First-principles data

When Cs2K2H3Br in Pmmm is calculated with HISS+SOC, the theoretical electronic band gap is 3.9 eV.

We ran DFT (r2SCAN) on Pb3HgTe4 in R3m and found that its theoretical electronic band gap is 0.7 eV.

We ran DFT (r2SCAN) on MoMn4 in I4/m (remark: doubtful) and found that its theoretical electronic band gap is 0.0 eV.

We ran evGW@r2SCAN on Cs3Li3As2 in R-3m and found that its theoretical electronic band gap is 2.3 eV.

We ran HISS on SbRh3 in Pm-3m (+2.4% biaxial strain in the (001) plane, other dimensions held) and found that its theoretical electronic band gap is 0.0 eV.

We ran hybrid DFT (HSE06) on ZrW2S5Se in Cm (+2.25% biaxial strain in the (001) plane) and found that its theoretical electronic band gap is 0.0 eV.

We ran hybrid DFT (HSE06) on Pb2SnSe2Te in P3m1 and found that its theoretical electronic band gap is 0.6 eV.

When Co8RhPt in P4/m is calculated with PBEsol+DMFT, the theoretical electronic band gap is 0.0 eV.